Formula	System	Method	Remark	Ionization energy [eV]
InGaS2	sheet	HSE06@PBE	doubtful	6.73
GeSb₂Se₄	2D sheet	rSCAN	doubtful	5.86
platinum(IV) oxide (PtO₂)	2D sheet, bilayer, one layer rotated by 180°, O over deeper-lying O	HSE06@PBE	-	8.17
indium monoselenide (InSe)	2D sheet, bilayer, 180° twist, Se on top of In	DFT (LDA)	-	5.74
In2S3	sheet, two layers, parallel, S over a deeper S	HSEsol	-	7.34
tungsten disulphide (WS₂)	2D sheet, untwisted bilayer, S facing a hollow of the other layer	r²SCAN+rVV10	doubtful	5.49
Cd₂AsI	2D sheet, bilayer, 180° twist, I on top of As	revPBE+D3(BJ)+SOC	doubtful	3.89
PbI2	sheet	DFT (LDA)	-	6.38
ScSbSe₂Te	2D sheet, bilayer, parallel stacking, Te above subsurface Se	DFT (LDA)	doubtful	4.10
boron phosphide (BP)	2D sheet, bilayer, one layer rotated by 180°, B directly above B	DFT-HSE06	-	5.47
Ga₂TeSe	2D sheet, 180°-twisted bilayer with Te in the hollow position	DFT (LDA)	doubtful	5.55
BiSbSTe₂	2D sheet, bilayer, one layer rotated by 180°, Te directly above Te	PBE+D3	doubtful	4.94
cadmium(II) iodide (CdI₂)	2D sheet, bilayer, one layer rotated by 180°, I over deeper-lying I	DFT-PBE	-	6.24
Ge₂Sb₂S₅	2D sheet, bilayer, one layer rotated by 180°, S directly above S	PBE0@PBE	-	5.95
gallium(II) sulfide (GaS)	2D sheet, bilayer, one layer rotated by 180°, S directly above S	revPBE+D3(BJ)	-	5.83
PbBi₂Te₄	2D sheet, bilayer, one layer rotated by 180°, Te over deeper-lying Te	rev-vdW-DF2	doubtful	5.22
BiSbSe₃	2D sheet, two monolayers in the same orientation, selenium above selenium	PBE+D3(BJ)	doubtful	5.49
bismuth(III) sulfide (Bi₂S₃)	2D sheet, bilayer, 0° twist, S atop Bi	revPBE+D3(BJ)	-	6.03
InGaSe₂	2D sheet, bilayer, 180° twist, Se on top of Ga	PBE+D3	doubtful	5.37
HfSe2	sheet, two layers, turned 180°, Se over Hf	PBE+D3(BJ)	-	6.08
tin(IV) sulfide (SnS₂)	2D sheet, bilayer, 180° twist, S on top of Sn	DFT (LDA)	-	6.82
hafnium disulphide (HfS₂)	2D sheet, bilayer, 180° twist, S on top of Hf	HSE06@PBE	-	6.88
WSeTe	2D sheet, 180°-twisted bilayer with Se in the hollow position	RPBE	doubtful	3.90
indium monosulfide (InS)	2D sheet, bilayer, one layer rotated by 180°, S directly above S	PBE+D3(BJ)	-	6.18